We ran r2SCAN meta-GGA on Be2GeSiAs4 (I-4) and found that its shear modulus is 61 GPa and its Young's modulus is 146 GPa.

We ran r2SCAN meta-GGA on Ir2CuKO6 (#162) and found that its shear modulus is 19 GPa and its Young's modulus is 50 GPa.

We ran r2SCAN meta-GGA on AlGaZnHf (#47) and found that its shear modulus is 81 GPa and its Young's modulus is 198 GPa.

When Mo2NbCuSe6 (#193) is calculated with r2SCAN+rVV10, the shear modulus is 42 GPa and the Young's modulus is 108 GPa.

When TiCd14Se16 (#111) is calculated with r2SCAN+rVV10, the shear modulus is 14 GPa and the Young's modulus is 37 GPa.

When AlInPd4 (#11) is calculated with r2SCAN+rVV10, the shear modulus is 49 GPa and the Young's modulus is 133 GPa.

When IrPSe (#198) is calculated with r2SCAN+rVV10, the shear modulus is 127 GPa and the Young's modulus is 312 GPa.

When chalcopyrite-type CuPN2 is calculated with r2SCAN+rVV10, the shear modulus is 108 GPa and the Young's modulus is 280 GPa.

We ran r2SCAN meta-GGA on Ag2MgNd2 (#127) and found that its shear modulus is 16 GPa and its Young's modulus is 44 GPa.

When K5C2N4Br (#139) is calculated with r2SCAN+rVV10, the shear modulus is 19 GPa and the Young's modulus is 48 GPa.

We ran r2SCAN meta-GGA on HfZrI8 (C2) and found that its shear modulus is 4 GPa and its Young's modulus is 11 GPa.

When ScSb4Te2 (#166) is calculated with r2SCAN+D4, the shear modulus is 18 GPa and the Young's modulus is 47 GPa.

We ran r2SCAN meta-GGA on Hf7N8 (P-1) and found that its shear modulus is 170 GPa and its Young's modulus is 415 GPa.

We ran r2SCAN+rVV10 on SnLa4O4Cl2 (#139) and found that its shear modulus is 37 GPa and its Young's modulus is 94 GPa.

We ran DFT (PBEsol) on Cr4C3N (#187) and found that its shear modulus is 292 GPa and its Young's modulus is 696 GPa.

When AgCrO4 (Pnma) is calculated with r2SCAN+U, the shear modulus is 21 GPa and the Young's modulus is 54 GPa.

When CaFe2Sb2(PO4)6 (R-3) is calculated with r2SCAN+U, the shear modulus is 53 GPa and the Young's modulus is 129 GPa.

We ran r2SCAN meta-GGA on GaTaW8Se3S15 (P-3m1) and found that its shear modulus is 26 GPa and its Young's modulus is 62 GPa.

When Co8Hf6Sc3 (#10) is calculated with r2SCAN meta-GGA, the shear modulus is 72 GPa and the Young's modulus is 183 GPa.

When Al2LiNaTe4 (#82) is calculated with r2SCAN+rVV10, the shear modulus is 9 GPa and the Young's modulus is 25 GPa.

We ran r2SCAN+rVV10 on Sc4GeS2 (#63) and found that its shear modulus is 53 GPa and its Young's modulus is 135 GPa.

When Dy2NiGe6 (Cmce) is calculated with r2SCAN meta-GGA, the shear modulus is 73 GPa and the Young's modulus is 177 GPa.

We ran r2SCAN meta-GGA on NaAlSe2 (Pna21) and found that its shear modulus is 12 GPa and its Young's modulus is 32 GPa.

When Hf12Nb37Ge23 (Pm) is calculated with r2SCAN meta-GGA, the shear modulus is 89 GPa and the Young's modulus is 228 GPa.